Crystal, Symmetry, Case, Functional, Remark, Result
molybdenum (Mo), No. 229, "compressive loading in the [111] direction, uniaxial stress state", r2SCAN, past the first instability in r2SCAN, change in volume when compressed to 24% strain -7.0 %; change in volume when compressed to 26% strain -7.2 %; change in volume when compressed to 28% strain -6.4 %; change in volume when compressed to 30% strain -5.8 %
cobalt disilicide (CoSi2), No. 225, "fluorite, sheared on the (001) plane in the [110] direction, all other stresses relaxed to zero", r2SCAN, the structure may change to another form before the highest stress; past the first instability in r2SCAN, relative volume change at 31.5% shear strain 3.4 %; relative volume change at 35% shear strain 4.4 %; relative volume change at 38.5% shear strain 5.6 %; relative volume change at 40.2% shear strain 6.1 %; relative volume change at 42% shear strain 10.7 %
Ir, Fm-3m, "in shear on (110) along [1-10], other stresses relaxed", r2SCAN, past the first instability in r2SCAN, relative volume change at 31.5% shear strain 3.9 %
elemental iron (Fe), No. 229, fully relaxed (112)[-1-11] shear deformation, PBEsol, -, relative volume change at 19% shear strain 1.5 %; relative volume change at 21% shear strain 1.7 %; relative volume change at 24.5% shear strain 2.1 %
carborundum (SiC), No. 186, "4H structure, tensile strain applied along [2-1-10], other strain components free to relax", r2SCAN, -, ΔV/V0 at 1% tensile strain 0.7 %; ΔV/V0 at 2.5% tensile strain 1.8 %; ΔV/V0 at 5% tensile strain 3.5 %; ΔV/V0 at 7.5% tensile strain 5.3 %; ΔV/V0 at 10% tensile strain 6.9 %; ΔV/V0 at 12.5% tensile strain 8.5 %
Si, Fd-3m, "in compression along [111], other stresses relaxed", r2SCAN, -, change in volume when compressed to 0.8% strain -0.5 %; change in volume when compressed to 2% strain -1.3 %; change in volume when compressed to 4% strain -2.6 %; change in volume when compressed to 6% strain -3.8 %; change in volume when compressed to 8% strain -5.1 %; change in volume when compressed to 10% strain -6.3 %
copper (Cu), No. 225, "uniaxial tension along [100] superimposed on a constant hydrostatic tensile stress of 2 GPa, other stress components relaxed, stress and strain relative to the hydrostatic state", r2SCAN, past the first instability in r2SCAN, ΔV/V0 at 25.6% tensile strain 12.2 %; ΔV/V0 at 26.2% tensile strain 12.6 %; ΔV/V0 at 27.5% tensile strain 13.5 %; ΔV/V0 at 30% tensile strain 15.4 %; ΔV/V0 at 32.5% tensile strain 17.1 %; ΔV/V0 at 35% tensile strain 19.1 %
moly disilicide (MoSi2), No. 139, "C11b phase, under uniaxial tensile stress along [101]", r2SCAN, past the first instability in r2SCAN, ΔV/V0 at 12.5% tensile strain 8.9 %; ΔV/V0 at 15% tensile strain 10.6 %; ΔV/V0 at 17.5% tensile strain 12.3 %
gold (Au), No. 225, fully relaxed (001)[110] shear deformation, r2SCAN, -, relative volume change at 1.4% shear strain 0.0 %; relative volume change at 3.5% shear strain 0.1 %; relative volume change at 7% shear strain 0.4 %
gallium monoarsenide (GaAs), No. 216, "relaxed (111)[11-2] shear, constant hydrostatic P = 4 GPa, stress and strain measured from the pressurized state", r2SCAN, -, relative volume change at 21% shear strain -1.0 %; relative volume change at 24.5% shear strain -1.4 %; relative volume change at 28% shear strain -2.0 %; relative volume change at 31.5% shear strain -2.6 %; relative volume change at 35% shear strain -3.4 %; relative volume change at 38.5% shear strain -4.2 %